- methylated a-SiO2 (SiOCH model, 2.8 Si-CH3/nm², 1.4 OH/nm²) after the reaction O-H* + MoO2Br2 → O-MoO2Br* + HBr, reaction MoO2Br* + H2 → MoHO2* + HBr, 1.45 nm² cell, gas at 10 Pa: transition-state theory on optB88-vdW//r2SCAN+rVV10 (remark: not checked against measurements; one patch of a glass that a learned potential made; the slab may have a lower form) base-10 logarithm of the per-site net rate in s⁻¹ at 150 °C, assuming no competing reactions -15.1, base-10 logarithm of the per-site net rate in s⁻¹ at 250 °C, assuming no competing reactions -11.7, base-10 logarithm of the per-site net rate in s⁻¹ at 350 °C, assuming no competing reactions -9.5, base-10 logarithm of the per-site net rate in s⁻¹ at 450 °C, assuming no competing reactions -7.8
- interstitial oxygen in a monoclinic HfO2(001) stack between TaN(001) electrodes, 3.4 Å inside the electrode from interface 1, 7.5×10¹³ per cm²: DFT-PBEsol (remark: one site in one model; includes a wider rearrangement of the stack; not checked against measurements) defect formation energy at the electrode Fermi level, referenced to O2 molecules -2.10 eV
- β-Si3N4 (0001) with surface densities of 6.0 nm⁻² for NH2 and 6.0 nm⁻² for NH, surface N atom (bonded to 2 H and Si, and to Zr of the adsorbate; donating an H bond to N; level with the adsorbate-free surface's top heavy atom; one of 3 alike) beside the adsorbed product of the step N-H* + ZrCl4 → N-ZrCl3* + HCl, coverage 0.67 per nm²: r2SCAN+rVV10 (remark: the product may have lower forms) N–H bond length 1.01 Å, N–Si bond length 1.74 Å, bond length between surface N and adsorbate Zr 2.46 Å, length of the hydrogen bond donated to nitrogen, measured between H and the acceptor 2.26 Å
- aqueous cleavage of the Si-N bond of Si(NH2)2F-NHSiH3 (a cluster model of silicon nitride) by acetic acid, 3 further explicit waters, etchant at 1 mol/L, associative path: ωB97M-V/SMD//B3LYP-D4 (remark: this method missed its lab check) electronic energy of the sixth intermediate relative to the separated reactants (adduct) -98.6 kJ/mol, electronic energy of the seventh transition state relative to the separated reactants (Si-N breaks) -73.9 kJ/mol, ΔEel(separated reactants → product complex) -117.5 kJ mol⁻¹
- Cu (Fm-3m), Cl on Cu's site: DFT-PBEsol (remark: not checked against measurements) formation energy above that of the most favorable Cl site 0.00 eV
- RhSi (Pnma), P on Si's site: LAK + defect scattering theory (remark: not checked against measurements; only the initial slope, as a whole at.% may add far less; may not be converged with the cell's size) direction-averaged residual resistivity per atomic percent in the dilute limit 22.0 μΩ cm per at.%
- the gas-phase reaction AlH3(NEtMe2) + NH3 → AlH2(NH2)(NEtMe2) + H2: transition-state theory on ωB97M(2)//PBE0-D3(BJ) (remark: not checked against measurements; the barrier from the reactants' complex may be much higher) log10 of the rate per molecule in s⁻¹ at a co-reactant partial pressure of 100 Pa and 200 °C -6.7, log10 of the rate per molecule in s⁻¹ at a co-reactant partial pressure of 100 Pa and 300 °C -5.1, log10 of the rate per molecule in s⁻¹ at a co-reactant partial pressure of 100 Pa and 400 °C -4.0
- tetragonal zirconium dioxide, hydrogen at an interstitial site (H_i), with the pure elements as reservoirs: DFT-HSE06 (remark: not checked against measurements) defect formation energy at mid-gap 0.30 eV, q minimizing the formation energy E_f(q) at EF = Eg/2 above the VBM 1 e, formation energy at the VBM for charge state +1 -2.56 eV, formation energy at the VBM for charge state -1 5.66 eV
- F* + Si2H6* → HF* + SiH3SiH2* on Si-terminated NbSi2(10-12): RPBE//rev-vdW-DF2 Ea relative to separately adsorbed reactants 1.40 eV
- the aqueous cleavage of the Si-N bond of Si(NHSiH3)2F-NHSiH3 (a cluster model of silicon nitride) by F⁻ with NH4⁺, 3 further explicit waters, etchant at 1 mol/L, its parts already together, associative path: B3LYP-D4/C-PCM (remark: this method missed its lab check; ωB97M-V's Si-N barriers are far below those from measured etch rates) Gibbs free energy at 25 °C of the upper point relative to the lower point (points taken from the ωB97M-V barrier) 54.2 kJ mol⁻¹
- a-In–Ga–Zn–O with cation ratio In:Ga:Zn = 1:1:2, In atom (neighbours O at 2.06, 2.08, 2.19 and 2.43 Å; nearest metal Zn at 3.11 Å; 2.04 Å from the defect) with the most spin in its sphere at an O vacancy (charge +1; the missing O was bonded to 1 In and 2 Zn; nearest metals Zn at 1.9 Å, In at 2.0 Å, Zn at 2.4 Å, Zn at 2.8 Å and In at 3.4 Å): HSE06 on r2SCAN geometries (remark: a learned potential made the glass; this form is never the stable one in HSE06) integrated s spin density within the atom's PAW sphere 0.103 electrons, np↑ − np↓ within the atomic PAW sphere 0.068 electrons, atomic d spin population ρd within the PAW radius 0.007 electrons
- gas-phase reaction SiMeCl3 + H2O → SiMeCl2(OH) + HCl: ωB97M(2)//PBE0-D3(BJ) reaction enthalpy ΔHr at T = 298 K -17.5 kJ mol⁻¹